Calculations on an m-HfO$_2$ (001) slab in vacuum (P21/c, 6 cation layers) (dopants in the surface cation layer: 1 Zr for Hf in a bare 2×1 cell of 53 Å²) with r²SCAN on r²SCAN+rVV10 geometries (remark: not checked against measurements) yield a solution energy (taking up monoclinic ZrO2 and giving off monoclinic HfO2) of -0.176 eV per Zr and a change on doping in the vacuum-level step (face near the dopants minus far face) of -0.07 eV.

Calculations on a single bismuth adatom at a close-packed step of Ag(100) with transition-state theory on PBEsol with r²SCAN+rVV10's prefactor (remark: the same calculation in r2SCAN+rVV10 missed its lab check on barriers) yield a rate per path of descending the step by a hop (25 °C) of 1.1e-07 s⁻¹, a rate per path of descending the step by a hop (100 °C) of 0.00079 s⁻¹, a rate per path of descending the step by a hop (250 °C) of 20 s⁻¹ and a rate per path of descending the step by a hop (400 °C) of 5600 s⁻¹.

Calculations on an N atom (bonded to 2 C and Si, and to Hf of the surface) of intact adsorbed SiMe2(NMe2)2 on bare (001) surface of monoclinic HfO$_2$ (θ = 0.95 nm⁻²) with r²SCAN ΔSCF on r²SCAN+rVV10 geometries (remark: its lab check passed, but had no case like this; the surface is metastable, as it has a lower form; a bond of the surface opens) yield a core-level N 1s binding energy (from the vacuum level of the adsorbate-free surface, calibrated to one measured line) of 404.98 eV.

With ωB97M-V/C-PCM//B3LYP-D4, we obtain for the aqueous cleavage of the Si-H bond of Si(SiH3)3-H (a cluster model of silicon) by water (1 further explicit water, in pure water, direct path with no adduct) (remark: this method missed its lab check) a Gibbs energy of the reactant complex relative to the separated reactants (25 °C) of 26.6 kJ/mol, a Gibbs energy of the transition state relative to the separated reactants (Si-O forms, Si-H breaks and 2 H transfers, 25 °C) of 178.8 kJ/mol and a Gibbs energy of the product complex relative to the separated reactants (25 °C) of -22.0 kJ/mol.

With rev-vdW-DF2, we obtain for an ordered monolayer of the amine C6H7N (R-NH2 → RNH2*, R = phenyl) on pristine m-ZrO$_2$(001) (grafting density 2.48 molecules/nm², 2 per simulation cell) (remark: not checked against measurements; the surface may rebuild to a lower form; includes a rearrangement of the surface) a reaction energy per molecule (from the uncoated surface and the gas, negative if favourable) of -1.63 eV and a reaction energy per area (from the uncoated surface and the gas, negative if favourable) of -4.0 eV/nm².

With r2SCAN, we obtain for BP (F-43m) with Ge on 3.12% of the B sites (1.3×10²¹ cm⁻³) (periodic array of neutral dopants, at the undoped r2SCAN lattice, no spin-orbit coupling) (remark: not checked against measurements) a band velocity relative to the undoped band's (corrected for the array's band folding, at the Fermi surface) of 1, a spectral weight kept by the unfolded band (at the Fermi surface) of 82 %, a share of the band on Ge (at the Fermi surface) of 6.1 % and a share of the band on the replaced atom before doping (at the Fermi surface) of 1.2 %.

With LDA, we obtain for polar o-ZrO$_2$ with 6.25% of the cations replaced by Sr and 3.12% of the O sites left vacant as compensation (epitaxially strained to the (001) plane of the polar phase at 0% biaxial strain, in its own lowest-energy orientation, single Zr$_{30}$Sr$_2$O$_{62}$ SQS) (remark: not checked against measurements) a shortest edge of the pseudocubic cell of 5.022 Å, a middle edge of the pseudocubic cell of 5.081 Å and a longest edge of the pseudocubic cell of 5.233 Å.

Calculations on InAlP2 (P-4m2) with C on 3.12% of the P sites (6.8×10²⁰ cm⁻³) (ordered alloy, periodic array of neutral dopants, at the undoped r2SCAN lattice, no spin-orbit coupling) with TASK on r²SCAN geometries (remark: not checked against measurements) yield a band velocity relative to the undoped band's (corrected for the array's band folding, at the Fermi surface) of 0.97, a spectral weight kept by the unfolded band (at the Fermi surface) of 97 %, a share of the band on C (at the Fermi surface) of 2.8 % and a share of the band on the replaced atom before doping (at the Fermi surface) of 2.5 %.

Calculations on C-substituted AlN (P63mc, Al-site dopant fraction 2.78%, dopant concentration 1.3×10²¹ cm⁻³) (neutral-dopant supercell, cell held at the pristine r2SCAN lattice, mirror-only site symmetry, spin-orbit coupling omitted) with r2SCAN (remark: not checked against measurements) yield a shift on doping of the lowest level into which the conduction band edge splits (minority spin) of -0.207 eV, a spectral weight of the lowest level into which the conduction band edge splits (minority spin) of 56 %, a shift on doping of the second-lowest level into which the conduction band edge splits (minority spin) of 0.012 eV, a spectral weight of the second-lowest level into which the conduction band edge splits (minority spin) of 31 %, a shift on doping of the third-lowest level into which the conduction band edge splits (minority spin) of 0.841 eV and a spectral weight of the third-lowest level into which the conduction band edge splits (minority spin) of 8 %.

With optB86b-vdW, we obtain for a bilayer of α-In2Se3-type Al2Se3 (fourfold side up) on α-In2Se3-type Al2Se3 (fourfold side down) sliding from AbBcA BcAaB to AbBcA CaBbC stacking (atomic planes listed from the bottom, A/B/C for anions and a/b/c for cations) (remark: not checked against measurements) a lattice constant (fixed at the lone layer's) of 3.761 Å.

With r2SCAN, we obtain for TiAl (titanium aluminide) (space group #123) (L1₀ structure, shear on the (110) plane in the [1$\bar{1}$0] direction, all other stress components relaxed) (remark: run without spin, though a magnetic state lies lower at the highest stress) a strain normal to the plane (at 1.4% shear strain) of 0.0 %, a strain normal to the plane (at 3.5% shear strain) of -0.1 %, a strain normal to the plane (at 7% shear strain) of -0.4 %, a strain normal to the plane (at 10.5% shear strain) of -0.8 %, a strain normal to the plane (at 14% shear strain) of -1.2 % and a strain normal to the plane (at 17.5% shear strain) of -1.7 %.

Calculations on the reaction AlH(CH3)2* → AlH(CH3)* + CH3* on Al/Sc-terminated Al3Sc(111) precovered with 2.5 (MeCp) per nm² (slab cell with a surface area of 2.03 nm²) with rev-vdW-DF2 (remark: this method missed its lab check on clean surfaces' barriers; the surface itself rearranges; the layer rearranges into a higher form than its reference, and a lower one may exist; may include a further rebuilding of the surface) yield an activation barrier from the adsorbed reactant of 0.55 eV.